DFT results

| crystal | symmetry | case | functional | result |
|---|---|---|---|---|
| Al3Zr4C6 | P63/mmc | -1.5% [0001] uniaxial strain | r²SCAN | a-axis lattice constant 3.357 Å; lattice parameter c 32.55 Å; crystal density 5.415 g/cm^3; mean NN distance 2.162 Å; minimum first-shell distance around C 1.938 Å; d_max from C to its first coordination shell 2.393 Å |
| AlB5N6 | P3m1 | - | PBE+D3(BJ) | a-axis lattice constant 2.553 Å; lattice parameter c 22.00 Å; crystal density 2.208 g/cm^3; mean NN distance 1.522 Å |
| SnSi2CGe2 | P3m1 | - | r²SCAN | a-axis lattice constant 3.792 Å; lattice parameter c 18.86 Å; crystal density 4.698 g/cm^3; mean NN distance 2.215 Å; minimum first-shell distance around C 1.896 Å; d_max from C to its first coordination shell 1.902 Å |
| MoW2Si6 | C222 | -0.5% [001] uniaxial strain | GGA-PBEsol | a-axis lattice constant 4.586 Å; cell length b 7.952 Å; lattice parameter c 6.564 Å; crystal density 8.771 g/cm^3; mean NN distance 2.549 Å; minimum first-shell distance around Si 2.542 Å |